| Crystal | Symmetry | System | Method | Remark | Result |
|---|---|---|---|---|---|
| SrMg2InSn | I4mm | - | PET-MAD-S 1.6 (machine-learned potential) | - | bulk modulus 38 GPa |
| Y2Co2Ga | P4/mbm | - | PBEsol | - | formation energy -0.32 eV per atom |
| NiSi | Pmmn | Co on the Si site, dopant: Co, 12.5% | PBEsol | - | density of states within about 0.4 eV of the Fermi level 0.427 states/eV per atom; spin polarisation near the Fermi level -10.84 %; net spin moment of the cell 1.296 μB; largest spin moment on one atom 0.866 μB |
| In2Al5As7 | Cm | Sn substituting for Al (site 2 of 5), 1 in 15 | rev-vdW-DF2 | doubtful: it includes the strain energy of another functional's geometry | substitution energy 1.65 eV |